Computed values

r2SCAN meta-GGA gives Y3RhIr2In2Ge (Amm2) an interband ε2 (3 eV) of 15 and an interband ε2 (5 eV) of 8.5.
r2SCAN meta-GGA gives ScTa2Fe3 (P4/mmm) an interband ε2 (3 eV) of 23 and an interband ε2 (5 eV) of 15.
r2SCAN+rVV10 predicts that Nb2PtSe2S4 (C2/m) has an interband ε2 (0.5 eV) of 8.2, an interband ε2 (0.75 eV) of 6.2, an interband ε2 (1 eV) of 3.8, an interband ε2 (1.25 eV) of 3.2, an interband ε2 (1.5 eV) of 4.8 and an interband ε2 (2 eV) of 7.0.
r2SCAN meta-GGA predicts that Pt3Ga2 (P63/mmc) has an interband ε2 (3 eV) of 18 and an interband ε2 (5 eV) of 6.6.
r2SCAN meta-GGA gives HfTaN (P4/nmm) an interband ε2 (0.5 eV) of 40, an interband ε2 (0.75 eV) of 27, an interband ε2 (1 eV) of 25, an interband ε2 (1.25 eV) of 27, an interband ε2 (1.5 eV) of 25 and an interband ε2 (2 eV) of 14.
r2SCAN meta-GGA predicts that V2W6Al (C2/m) has an interband ε2 (0.5 eV) of 84, an interband ε2 (0.75 eV) of 50, an interband ε2 (1 eV) of 47, an interband ε2 (1.25 eV) of 49, an interband ε2 (1.5 eV) of 38 and an interband ε2 (2 eV) of 30.
r2SCAN meta-GGA gives RbZn13 (Fm-3c) an interband ε2 (3 eV) of 17 and an interband ε2 (5 eV) of 3.3.
r2SCAN meta-GGA gives Mg2IrIn (P4/mmm) an interband ε2 (3 eV) of 12 and an interband ε2 (5 eV) of 5.0.
r2SCAN meta-GGA predicts that TiFeNiGa (F-43m) has an interband ε2 (0.5 eV) of 61, an interband ε2 (0.75 eV) of 41, an interband ε2 (1 eV) of 31, an interband ε2 (1.25 eV) of 21, an interband ε2 (1.5 eV) of 21 and an interband ε2 (2 eV) of 19.
r2SCAN meta-GGA predicts that TiNb3Ga2 (Cmmm) has an interband ε2 (3 eV) of 20 and an interband ε2 (5 eV) of 9.8.
r2SCAN meta-GGA gives Ni3Cu2 (R-3m) an interband ε2 (3 eV) of 10 and an interband ε2 (5 eV) of 4.2.
r2SCAN meta-GGA gives Ti3Nb2Mo (P21/m) an interband ε2 (0.5 eV) of 154, an interband ε2 (0.75 eV) of 88, an interband ε2 (1 eV) of 59, an interband ε2 (1.25 eV) of 42, an interband ε2 (1.5 eV) of 28 and an interband ε2 (2 eV) of 18.
r2SCAN meta-GGA gives TiFe4Rh (F-43m) an interband ε2 (0.5 eV) of 58, an interband ε2 (0.75 eV) of 56, an interband ε2 (1 eV) of 64, an interband ε2 (1.25 eV) of 38, an interband ε2 (1.5 eV) of 41 and an interband ε2 (2 eV) of 28.
r2SCAN meta-GGA gives Ta7Mo (Pmmm) an interband ε2 (3 eV) of 17 and an interband ε2 (5 eV) of 15.
r2SCAN meta-GGA predicts that ScRh3P2 (C2/m) has an interband ε2 (0.5 eV) of 46, an interband ε2 (0.75 eV) of 30, an interband ε2 (1 eV) of 30, an interband ε2 (1.25 eV) of 25, an interband ε2 (1.5 eV) of 25 and an interband ε2 (2 eV) of 22.
r2SCAN meta-GGA gives Ca2IrSi (Amm2) an interband ε2 (0.5 eV) of 40, an interband ε2 (0.75 eV) of 17, an interband ε2 (1 eV) of 17, an interband ε2 (1.25 eV) of 15, an interband ε2 (1.5 eV) of 12 and an interband ε2 (2 eV) of 17.
r2SCAN+rVV10 predicts that BaSr2As6 (Cmmm) has an interband ε2 (3 eV) of 6.9 and an interband ε2 (5 eV) of 8.2.
r2SCAN meta-GGA predicts that ScHf2ZrP4 (P2/m) has an interband ε2 (3 eV) of 10 and an interband ε2 (5 eV) of 9.9.
r2SCAN meta-GGA gives PdCu5Ga2 (Pbam) an interband ε2 (3 eV) of 7.6 and an interband ε2 (5 eV) of 7.0.
r2SCAN meta-GGA gives Zr4InGaC2 (P-6m2) an interband ε2 (0.5 eV) of 23, an interband ε2 (0.75 eV) of 23, an interband ε2 (1 eV) of 23, an interband ε2 (1.25 eV) of 18, an interband ε2 (1.5 eV) of 19 and an interband ε2 (2 eV) of 17.
r2SCAN meta-GGA predicts that SrCo2Zn3 (P6/mmm) has an interband ε2 (3 eV) of 7.9 and an interband ε2 (5 eV) of 5.6.
r2SCAN meta-GGA gives ZrPtZnIn (F-43m) an interband ε2 (3 eV) of 17 and an interband ε2 (5 eV) of 16.
r2SCAN meta-GGA gives La2AgZn2 (P4/mbm) an interband ε2 (0.5 eV) of 108, an interband ε2 (0.75 eV) of 83, an interband ε2 (1 eV) of 61, an interband ε2 (1.25 eV) of 38, an interband ε2 (1.5 eV) of 24 and an interband ε2 (2 eV) of 17.
r2SCAN+rVV10 gives La4SbAsSe2 (P2/m) an interband ε2 (3 eV) of 6.3 and an interband ε2 (5 eV) of 7.3.